Compound	Space group	System	Functional	Result
MoCrAl(110) slab	I4mm	6.5 Å film	SevenNet-l3i5 (machine-learned potential)	surface energy per unit area 1.9 J/m2
InGa2Al2As2P3	Cm	-	DFT (PBE)	mean nearest-neighbour (NN) distance of arsenic for a coordination number of 4 2.499 angstrom; mean nearest-neighbour (NN) distance of phosphorus for a coordination number of 4 2.438 angstrom
C15 Mg2La	-	cadmium-for-magnesium substitution, 1 in 16	DFT (PBEsol)	substitution energy -0.5 eV
Cd2ZnSSe2	I-4m2	neutral selenium vacancy, 30-atom cell	DFT (r2SCAN)	mean outward displacement of first-shell atoms from the defect site -0.085 angstrom; maximum host-atom displacement 0.730 angstrom